According to r²SCAN, the rubidium cadmium tin telluride Rb2CdSnTe4 (space group I-42m, #121) has an incompressibility of 17 GPa.
According to r²SCAN, B2 TiNi (at 16 GPa) has an incompressibility of 237 GPa. When TiNi (B2, Pm-3m) at ambient pressure is measured, the bulk modulus is 140 GPa.
At the GGA-PBEsol level, BaAgGa6 intermetallic (space group P4/mmm, #123) shows an incompressibility of 62 GPa.
At the vdW-DF-cx level, the magnesium copper antimonide MgCuSb (space group P63/mmc, #194) shows a heat of formation of -0.1 eV/atom.
According to HSE, WMoTa2Si2C6 (space group Cm, #8) (-1.2% biaxial strain in the (001) plane) has a calculated E_gap of 0.0 eV.
At the r²SCAN level, Sn2BiScPb2O9 (space group Cmmm, #65) (on the lattice of Ba2ScBiSn2O9) shows an avg. NN distance rNN of 2.165 Å and an average Pb-site bond length (12 nearest neighbors) of 2.938 Å.
At the HSE level, the strontium copper germanide SrCu4Ge3 (space group P4/mmm, #123) shows a lowest Γ-point phonon frequency excluding acoustic modes (imaginary reported as negative) of 45.07 cm⁻¹.
According to GGA-PBEsol, Li2MnSnSe4 (space group I-4) (+3% biaxial strain in the (110) plane) has a maximum local spin moment of 4.141 μ_B, an energy relative to the unstrained structure of 7.184 meV per atom and a mean biaxial stress (tension positive) of 1.609 GPa.